DFT results

Q: What does GGA-PBE give for Pb4Si5Ge3 (P3m1, no. 156)?
A: The ΔEf is 0.35 eV/atom.

Task: estimate the GGA-PBE result for WVS4 (P-6m2, no. 187).
Answer: average DOS within approximately ±0.4 eV of the Fermi level 0.268 states/eV per atom, near-EF spin polarization -22.81 % and largest local magnetic moment (spin contribution) 0.933 Bohr magnetons

Task: estimate the PET-OMat-S+D3(BJ) (machine-learned potential) result for a Sc3InN4(010) slab (C2/m, no. 12) (4.9 Å film).
Answer: surface formation energy 2.97 J m⁻²

Q: What does GGA-PBEsol give for Ga3Al2As4Sb (R3m, no. 160)?
A: The calculated ε(lowest unoccupied) − ε(highest occupied) is 0.000 eV.

Task: estimate the GGA-PBEsol result for a B32 NaTl(001) slab (9.3 Å film).
Answer: average nearest-neighbor distance 3.234 Å, extent of the slab's atomic coordinates along the surface normal 8.107 Å and minimum nearest-neighbour distance 3.175 Å

Task: estimate the HSE06@PBE result for an Al3PAs2(010) slab (Cc, no. 9) (11.9 Å film).
Answer: electron affinity (EA) 4.17 eV

Q: What does r²SCAN give for a neutral interstitial O atom in Ti2AlN MAX phase (32-atom cell, from the pure elements) (remark: doubtful)?
A: The formation energy E_f is -3.75 eV.

Task: estimate the GGA-PBEsol result for the (110) surface of beta-LiPb (Pm-3m) (9.9 Å film).
Answer: average nearest-neighbor distance 3.019 Å, extent of the slab's atomic coordinates along the surface normal 7.724 Å and minimum nearest-neighbour distance 2.986 Å

Q: What does SCAN give for a face-centered cubic Cd(001) slab (13.5 Å film) (remark: doubtful)?
A: The average DOS within approximately ±0.2 eV of the Fermi level is 0.372 states/eV per atom.

Q: What does HSE06@PBE give for the (100) surface of Ga2AlP3 (I-4m2) (5.8 Å film)?
A: The ionization potential is 5.96 eV.

Q: What does GGA-PBEsol give for Sr3CaMg8 (P3m1)?
A: The density is 2.315 g/cm3, the average nearest-neighbor distance is 3.288 Å, the unit-cell parameter a is 6.390 Å, the c-axis lattice parameter is 10.09 Å, the mean separation ⟨d⟩ between calcium and its 16 closest neighbors is 3.732 Å and the mean separation ⟨d⟩ between strontium and its 16 closest neighbors is 3.750 Å.

Task: estimate the DFT-LDA result for substitutional In on the Ge site in Cu3Ge (P-6m2, no. 187) (1 in 9).
Answer: average DOS within approximately ±0.4 eV of the Fermi level 0.324 states/eV per atom

Q: What does DFT-LDA give for AuCuSn2 (R3, no. 146) (remark: doubtful: it includes the strain energy of another functional's geometry)?
A: The ΔEf is -0.12 eV/atom.

Q: What does r²SCAN give for a freestanding sheet of WMoTe4 (Pmn21, no. 31) (1 layer)?
A: The electronic density of states at the Fermi level N(EF) is 0.174 states/eV per atom.

Task: estimate the GGA-PBEsol result for substitutional Si on the Al site in ScZnAlO4 (R3m, no. 160) (1 in 4).
Answer: unit-cell parameter a 3.222 Å, c-axis lattice parameter 25.31 Å, avg. dopant–NN distance (5 neighbors) 1.762 Å and relative change in volume per atom 0.417 %

When Cu (Fm-3m) is measured, the mean surface energy is 1.725 J/m² (crystal-vapor).
Q: What does GGA-PBEsol give for a Cu(111) slab (Fm-3m, no. 225) (8.3 Å film)?
A: The surface formation energy is 1.60 J m⁻².